{"formula": "BaVF5", "sg": "C2/c", "xc": "r²SCAN+U", "largest spin moment within a sphere [μB]": 1.51, "mean spin splitting in the top 1 eV of filled states [eV]": 0.002, "mean spin splitting in the bottom 1 eV of empty states [eV]": 0.022, "best other order less best altermagnet [meV per magnetic atom]": 0.0}
{"formula": "Ba3YIr2O9", "sg": "P-3m1", "case": "Ir-193 Moessbauer spectrometry", "xc": "r²SCAN", "isomer shift against Ir metal (Ir) [mm/s]": -0.75}
{"formula": "C15 Laves phase CeMg2", "sg": "Fd-3m", "xc": "r²SCAN", "volume [Å³/atom]": 27.6}
{"formula": "Hf5MnSn2", "sg": "I4/mcm", "xc": "r²SCAN", "resistivity times mean free path along worst axis [×10⁻¹⁶ Ω m²]": 44.8, "spin polarisation of current [%]": -53}